{"compound": "monoclinic ThTe₃ (thorium tritelluride)", "space_group": "P2₁/m", "method": "optB88-vdW", "formation energy from the elements [eV atom⁻¹]": -0.99}
{"compound": "rhombohedral NaBiF₄ (sodium bismuth tetrafluoride)", "space_group": "R3̄m", "method": "PBE, of the electrons alone", "refractive index (RI)": 1.644, "birefringence Δn": 0.053}
{"compound": "rhombohedral LiO₆SbSc₂", "space_group": "R3", "method": "r2SCAN", "calculated direct gap Eg^dir [eV]": 4.71}
{"compound": "tetragonal ClCs₂IO₄", "space_group": "I4̄2m", "method": "r2SCAN", "total magnetic moment per atom [μ_B/atom]": 0.00}